{"compound": "CrCo5", "space_group": "P4/mmm", "method": "MEAM (force field)", "remark": "without LO-TO splitting", "highest Γ-point phonon frequency [cm⁻¹]": 240}
{"compound": "HfPd2In", "space_group": "P4/mmm", "method": "MACE-MPA-0 (machine-learned potential)", "remark": "without LO-TO splitting", "highest Γ-point phonon frequency [cm⁻¹]": 146}
{"compound": "C22H12Se4", "space_group": "P-1", "method": "PET-OMat-S+D3(BJ) (machine-learned potential)", "remark": "without LO-TO splitting", "highest Γ-point phonon frequency [cm⁻¹]": 3133}
{"compound": "BeZn2SeTe2", "space_group": "P3m1", "method": "DFT (PBEsol)", "remark": "without LO-TO splitting", "highest Γ-point phonon frequency [cm⁻¹]": 511}
{"compound": "TiNb4C4", "space_group": "I4/m", "method": "PET-MAD-S 1.6 (machine-learned potential)", "remark": "without LO-TO splitting", "highest Γ-point phonon frequency [cm⁻¹]": 676}
{"compound": "Zn2HgSe3", "space_group": "P1", "method": "PET-OMat-S (machine-learned potential)", "remark": "without LO-TO splitting", "highest Γ-point phonon frequency [cm⁻¹]": 238}
{"compound": "Sb4Al3PAs6", "space_group": "R3m", "method": "SevenNet-0 (machine-learned potential)", "remark": "doubtful: it relaxed to a cell whose proportions differ from the given one's by over 8%; without LO-TO splitting", "highest Γ-point phonon frequency [cm⁻¹]": 400}
{"compound": "Cu2In3Sn2", "space_group": "C2/m", "method": "PET-MAD-S 1.6 (machine-learned potential)", "remark": "without LO-TO splitting", "highest Γ-point phonon frequency [cm⁻¹]": 162}
{"compound": "C5H4N2O3S2", "space_group": "P-1", "method": "PET-MAD-S 1.6+D3(BJ) (machine-learned potential)", "remark": "without LO-TO splitting", "highest Γ-point phonon frequency [cm⁻¹]": 3550}
{"compound": "C2H9N4O4As", "space_group": "Cc", "system": "at 1 GPa", "method": "rVV10", "remark": "without LO-TO splitting", "highest Γ-point phonon frequency [cm⁻¹]": 3414}
{"compound": "Nb8Mo", "space_group": "I4/mmm", "method": "GFN1-xTB (tight binding)", "remark": "without LO-TO splitting", "highest Γ-point phonon frequency [cm⁻¹]": 172}
{"compound": "Sc4BiS3", "space_group": "I4/mmm", "method": "MACE-MPA-0 (machine-learned potential)", "remark": "without LO-TO splitting", "highest Γ-point phonon frequency [cm⁻¹]": 353}